Simulation summary

1. β-N<sub>4</sub>Si<sub>3</sub>, Si-site Hf next to Si-site Mg, charge state -1, C1 symmetry, close to Cs: HSE06 at r2SCAN's lattice average Mg–N bond length over 3 bonds to the defect Mg 1.920 angstrom